Computed values

CaCdC2O6 (space group R-3) | HSE06@PBE | computed band-gap energy: 5.51 eV
palladium telluride PdTe2 (space group P-3m1), (0001) biaxial strain, ε = -0.8% | PBEsol | ρλ figure of merit for basal-plane transport: 12.57 10⁻¹⁶ Ω m² | (ρλ)_c: 13.14 10⁻¹⁶ Ω m² | strain energy E_s: 1.228 meV atom⁻¹ | mean in-plane normal stress in the tension-positive convention: -1.014 GPa
α-Cr | PBEsol | unit cell dimension a: 2.813 Å | mass per unit volume: 7.762 g/cm3 | mean distance to the closest neighbouring atom: 2.436 Å [experiment: a = 2.88 Å (bcc, 298 K), density = 7.18 g/cm³ (293 K)]
gallium aluminum nitride GaAl2N3 (space group I4/mmm), +3% [100] uniaxial strain | rev-vdW-DF2 | average electron effective mass: 0.35 m0